{"compound": "rhombohedral BiSbTe3", "space_group": "R3m, #160", "system": "-2.25% isotropic strain within the (0001) plane", "method": "PBE+D3(BJ)", "E(ε) − E(0) [meV atom⁻¹]": 7.226, "mean in-plane stress σ_∥ (positive = tensile) [GPa]": -1.617}
{"compound": "IrCu", "space_group": "P4/mmm", "method": "r2SCAN+rVV10", "formation enthalpy [eV atom⁻¹]": 0.27}
{"compound": "NiAs-type SnCu", "system": "under uniaxial strain of -0.5% in the [0001] direction", "method": "DFT (LDA)", "remark": "without LO-TO splitting", "highest Γ-point phonon frequency [1/cm]": 259}
{"compound": "rhombohedral ordered Mg0.5Zn0.5Se", "space_group": "R3m, #160", "method": "DFT-PBEsol", "B_0 [GPa]": 55}
{"compound": "hexagonal Rb5AgSe3 (rubidium silver selenide)", "space_group": "P-62m, #189", "method": "r2SCAN0", "calculated band gap [eV]": 2.52}
{"compound": "rhombohedral VHf3N4 (vanadium hafnium nitride)", "space_group": "R-3m, #166", "system": "P = 1.5 GPa", "method": "DFT-PBEsol", "volume [Å^3/atom]": 10.6}
{"compound": "Rb2AgInCl6 double perovskite", "space_group": "Fm-3m, #225", "system": "(001) in-plane biaxial strain of -1.5%, no out-of-plane cell relaxation", "method": "DFT-PBEsol", "E(ε) − E(0) [meV atom⁻¹]": 3.529, "mean in-plane stress σ_∥ (positive = tensile) [GPa]": -1.307}
{"compound": "KMnI3", "space_group": "P63/mmc", "method": "PW91+U", "volume [Å^3/atom]": 41.0}
{"compound": "LiCdPdSn", "space_group": "F-43m", "method": "PET-MAD-S 1.6 (machine-learned potential)", "formation enthalpy [eV atom⁻¹]": -0.47}
{"compound": "AlN (aluminum nitride)", "system": "under uniaxial strain of +3% in the [11-20] direction", "method": "DFT-r2SCAN", "m_h* (harmonic average over directions) [m0]": 0.675, "E(ε) − E(0) [meV atom⁻¹]": 9.554, "uniaxial normal stress (compression negative) [GPa]": 9.771}
{"compound": "tetragonal NbWCr2N2 (niobium tungsten chromium nitride)", "space_group": "P4mm, #99", "method": "PET-OMat-S (machine-learned potential)", "formation enthalpy [eV atom⁻¹]": -0.43}
{"compound": "orthorhombic WMo2 intermetallic", "space_group": "Fmmm, #69", "method": "PW91", "N(E) within ~0.2 eV of E_F [states/eV per atom]": 0.556, "average electron speed at the Fermi level [10⁵ m/s]": 7.548}
{"compound": "tetragonal ordered BaZr0.5Ti0.5O3", "space_group": "P4/mmm, #123", "method": "WC", "formation enthalpy [eV atom⁻¹]": -3.45}
{"compound": "In3P2As", "space_group": "P3m1", "method": "DFT-r2SCAN", "wavenumber of the lowest-lying optical phonon at the Brillouin zone centre (negative if imaginary) [1/cm]": 44.65}
{"compound": "orthorhombic TaSbO5", "space_group": "Cmmm, #65", "method": "DFT-r2SCAN", "remark": "doubtful: it includes the strain energy of another functional's geometry", "formation enthalpy [eV atom⁻¹]": -2.05}
{"compound": "cubic Pb2TiSiO6", "space_group": "Fm-3m, #225", "method": "DFT-PBEsol", "B_0 [GPa]": 206}